First-principles data

Crystal	Symmetry	System	lab value	Method	Remark	Result
Ti₄ZnCoN₂	Amm2, orthorhombic	-2.4% (010) biaxial strain	-	BEEF-vdW	-	average DOS within approximately ±0.2 eV of the Fermi level 0.581 states/eV per atom
RbSnAs	R3m, rhombohedral	-	-	r²SCAN	-	ΔEf -0.47 eV atom⁻¹
TiRuCoP₂	I4̄m2, tetragonal	-	-	MS1	-	calculated Eg 0.00 eV
TiWMo₂Si₈	P4/mmm, tetragonal	-	-	r²SCAN+SOC	-	mean atomic volume 13.5 Å3/atom
Ga₄Sb₃As	P3m1, trigonal	-	GaAs0.25Sb0.75 (alloy, F-43m): thermal conductivity 0.058 W/(cm K) (ceramic, 300 K, total, hot pressed)	PET-OMAD-S (machine-learned potential)	metallic, and in good metals electrons carry most of the heat; the lattice part leaves out scattering by electrons, so may be too high	κl,avg (300 K) 14.98 W m⁻¹ K⁻¹; κph(300 K) perpendicular to the c axis 15.97 W m⁻¹ K⁻¹; lattice thermal conductivity parallel to c (300 K) 13.00 W m⁻¹ K⁻¹; average κL at 300 K (isotopically pure) 15.21 W m⁻¹ K⁻¹
Y₄Te₃S₄	C2/m, monoclinic	strained +2.4% in shear between [100] and [010]	-	r²SCAN	-	average nearest-neighbor distance ⟨dNN⟩ 2.748 angstrom; min. S–1NN distance 2.676 angstrom; distance from sulfur to the furthest atom in its first coordination sphere 2.761 angstrom
ZrTiCu2Si4	P4mm	-	-	r²SCAN+SOC	-	average DOS within approximately ±0.2 eV of the Fermi level 0.423 states/eV per atom
MoSi2-type FeAl₂	I4/mmm, tetragonal	-	-	PET-OMAD-S (machine-learned potential)	-	B0 147 GPa
CoGeN₂	P6₃/mmc, hexagonal	-	-	r²SCAN	-	mean atomic volume 10.1 Å3/atom
Y₂S₃ (yttrium sesquisulfide)	R3̄, rhombohedral	same cell size and shape as Sc₂S₃	-	GGA-PBEsol	-	total (electronic + ionic) dielectric constant 15.5
V₅Ni	Cmmm, orthorhombic	at 6 GPa	-	r²SCAN	without LO-TO splitting	top zone-centre optical mode 320 cm⁻¹
antiperovskite La₃AlN	-	-	-	GGA-PBEsol	without LO-TO splitting	top zone-centre optical mode 323 cm⁻¹
Ba₂SrCaC₄O₁₂	Pm, monoclinic	-	-	AM05	-	calculated Eg 4.76 eV
InAlAsP	P4̄m2, tetragonal	-	-	SCAN	doubtful: it includes the strain energy of another functional's geometry	ΔEf -0.48 eV atom⁻¹
CaMgTi₄O₈	Amm2, orthorhombic	-	-	GGA-PBEsol	-	B0 200 GPa
Ni₃Si (trinickel silicide)	Fm3̄m, cubic	-	-	r²SCAN	-	average DOS within approximately ±0.2 eV of the Fermi level 0.644 states/eV per atom; mean Fermi speed 4.695 10⁵ m/s
InTiAl₂Sb₄	I4̄, tetragonal	-	-	PET-OMat-S (machine-learned potential)	without LO-TO splitting	top zone-centre optical mode 291 cm⁻¹
Mg6SnAl	P4/mmm	-	-	M06-SX	-	calculated Eg 0.00 eV
Mg₃Te₂Cl₂	I2₁3, cubic	-	-	HSE	-	calculated direct band gap 3.422 eV
YZrAs	P4/nmm, tetragonal	-	-	r²SCAN-L	-	mean atomic volume 22.3 Å3/atom
BaCa2Mg	P4/mmm	-	-	GGA-PBEsol	-	ΔEf -0.01 eV atom⁻¹
Ti₃SnN₂	P6₃/mmc, hexagonal	-	-	r²SCAN+SOC	-	ΔEf -1.41 eV atom⁻¹
NiGaAl	F4̄3m, cubic	-	-	DFT-LDA	-	lowest zone-center optical phonon frequency (negative if imaginary) 216.3 cm⁻¹
YTiO	P4/nmm, tetragonal	-	-	HSE	-	ΔEf -1.94 eV atom⁻¹